DFT results

Calculations on TaTiN (P31m, #157) with MACE-MPA-0 (machine-learned potential) yield a Hill shear modulus of 103.1 GPa, a Young's modulus E in the Hill approximation of 271.6 GPa, an elastic stiffness c11 of 396.0 GPa, an elastic stiffness c12 of 169.7 GPa, an elastic stiffness c13 of 168.9 GPa and an elastic stiffness c33 of 416.9 GPa.
Calculations on titanium monosulfide (P6_3/mmc, #194) (+3% [11-20]/[1-100] shear strain) with GGA-PBEsol yield an electronic density of states near the Fermi level (within about 0.2 eV) of 0.538 states/eV per atom, a Fermi velocity averaged over the Fermi surface of 2.760 10⁵ m/s, an E(ε) − E(0) of 2.318 meV/atom and a stress in shear of 1.963 GPa.
With PET-MAD-S 1.6 (machine-learned potential), we obtain for RbSi (P3m1) (remark: doubtful: it includes the strain energy of another functional's geometry) an E_form of 0.07 eV/atom.
With rev-vdW-DF2, we obtain for delta-AuSn (P63/mmc) (+1% uniaxial strain along [0001]) an electronic density of states near the Fermi level (within about 0.2 eV) of 0.341 states/eV per atom, a Fermi velocity averaged over the Fermi surface of 11.48 10⁵ m/s, an E(ε) − E(0) of 0.914 meV/atom and a uniaxial tensile stress (negative in compression) of 1.044 GPa.
Calculations on Be2SSe (I-42d, #122) with DFT-LDA yield an elastic stiffness c13 of 63.33 GPa, an elastic stiffness c33 of 152.2 GPa, an elastic stiffness c44 of 77.97 GPa, a Hill-averaged Poisson ratio of 0.226, a vL (polycrystal) of 7.043 km s⁻¹ and a polycrystalline transverse sound velocity of 4.190 km s⁻¹.
With GGA-PBEsol, we obtain for Ca2RhNiGe2 (P-4m2, #115) a lowest optical phonon frequency at Γ (imaginary shown as negative) of 112.7 cm⁻¹, a phonon contribution to the basal-plane electrical resistivity at 300 K of 46.81 μΩ-cm, a c-axis ρe-ph at 300 K of 57.92 μΩ-cm, a dimensionless electron–phonon coupling λel-ph of 0.574 and a mean free path of electrons at 300 K of 3.341 nm.
With GGA-PBEsol, we obtain for Ga2Al2N3As (Cm, #8) a lowest optical phonon frequency at Γ (imaginary shown as negative) of 92.56 cm⁻¹.
Calculations on ZrAu (P4/nmm) with HSE yield an electronic density of states near the Fermi level (within about 0.4 eV) of 0.431 states/eV per atom.